With r²SCAN, we obtain for the (01-15) surface of NbV2C2 (R-3m) a WF of 4.14 eV.
With HSE, we obtain for Ba3SnN (P4/mmm) a computed band gap of 0.00 eV.
With r²SCAN+rVV10, we obtain for monoclinic As2Te2S (C2/m) a shear modulus G of 20 GPa and an elastic modulus of 48 GPa.
Calculations on monoclinic ordered Au3Cd0.5Zn1.5 (P2_1/m) with r²SCAN yield a specific surface energy of the easiest face in its most favourable termination of 0.71 J m-2 and a work function Φ for the most stable facet and termination of 4.55 eV.